Computed values

Task: estimate the HSE06 with spin–orbit coupling result for CuC2NH2Br [P-1].
Answer: Seebeck coefficient S of the undoped material in its most conductive direction at 900 K 892 μV/K, undoped Seebeck coefficient along the second-best conducting direction at 900 K -1132 μV/K and zero-doping Seebeck coefficient at 900 K in the third most conductive principal direction -442 μV/K

Task: estimate the r²SCAN with spin–orbit coupling result for InCrCl4 [C2/c].
Answer: orbital magnetic moment of chromium with spins along the b axis -0.017 μ_B and orbital moment of Cr with magnetisation in the [−0.86 0 1] direction -0.017 μ_B

Task: estimate the r²SCAN result for Cr1 Ir2 Ni1 [I4/mmm].
Answer: main component V_zz of the EFG tensor at Ir 13.6 ×10²¹ V/m², asymmetry parameter of the electric field gradient at Ir 0.00, Ir NQCC (absolute value) 269 MHz and highest zero-field quadrupole resonance frequency of the Ir nuclei 134 MHz

Task: estimate the r²SCAN result for Ag3Zn4F12 [Im-3].
Answer: magnon stiffness constant D 62 meV Å² and exchange constant A 0.10 pJ/m

Q: What does r²SCAN with spin–orbit coupling give for IrPdPt2 [P4/mmm]?
A: The μ_orb of Ir (spins ∥ c) is 0.078 μ_B, the μ_orb of Pd (spins ∥ c) is 0.028 μ_B, the μ_orb of Pt (spins ∥ c) is 0.034 μ_B, the orbital magnetic moment of iridium with spins along [110] is 0.049 μ_B, the orbital magnetic moment of palladium with spins along [110] is -0.001 μ_B and the orbital magnetic moment of platinum with spins along [110] is 0.045 μ_B.

Task: estimate the r²SCAN+rVV10 result for Sb-121 Mossbauer data on La1 Sb1 Te1 [Pnma].
Answer: asymmetry parameter of the electric field gradient at Sb 0.10

Task: estimate the r²SCAN result for Y2IrZnC [P4/mmm].
Answer: main component V_zz of the EFG tensor at Ir -60.7 ×10²¹ V/m², asymmetry parameter of the electric field gradient at Ir 0.00, Ir NQCC (absolute value) 1198 MHz and highest zero-field quadrupole resonance frequency of the Ir nuclei 599 MHz

Q: What does r²SCAN give for Au1 Y2 Zn1 [Pm]?
A: The main component V_zz of the EFG tensor at Au is 28.8 ×10²¹ V/m², the asymmetry parameter of the electric field gradient at Au is 0.05, the Au NQCC (absolute value) is 381 MHz and the highest zero-field quadrupole resonance frequency of the Au nuclei is 191 MHz.

Q: What does r²SCAN give for Au1 Ca1 Ga1 [Imm2]?
A: The main component V_zz of the EFG tensor at Au is 29.1 ×10²¹ V/m², the asymmetry parameter of the electric field gradient at Au is 0.23, the Au NQCC (absolute value) is 384 MHz and the highest zero-field quadrupole resonance frequency of the Au nuclei is 194 MHz.

Task: estimate the r²SCAN with spin–orbit coupling result for Mn2FeIr [I-4m2].
Answer: μ_orb of Ir (spins ∥ c) 0.024 μ_B and Ir orbital magnetic moment (spin quantization axis along a) 0.056 μ_B

Task: estimate the HSE06 with spin–orbit coupling result for conduction electrons in hexagonal Na3Bi [P63/mmc].
Answer: Seebeck coefficient at 300 K and a carrier concentration of 1e+18 cm⁻³ -64 μV/K

Task: estimate the r²SCAN result for Au1 Ba2 Pd4 Sb3 [P-4m2].
Answer: main component V_zz of the EFG tensor at Au 15.8 ×10²¹ V/m² and asymmetry parameter of the electric field gradient at Au 0.00